crystal  case  method  remark  orders of magnitude by which uptake on W(110) is faster than on SiO2 at 150 °C  orders of magnitude by which uptake on W(110) is faster than on SiO2 at 250 °C  orders of magnitude by which uptake on W(110) is faster than on SiO2 at 350 °C
clean W(110) compared with amorphous SiO2 with an OH density of 4.1 nm⁻²  initial uptake of Hf(NO3)4 with no inhibitor, gas-phase precursor at a pressure of 10 Pa  transition-state theory on rev-vdW-DF2//r2SCAN+rVV10 (no better than guessing on published processes)  this method missed its lab check on sticking probabilities; first steps on ideal surfaces, not a film's selectivity; one patch of a glass that a learned potential made; the slab has a lower form; this approach missed its lab check on selectivity; uptake on W(110) may be too high  4.7  5.0  5.2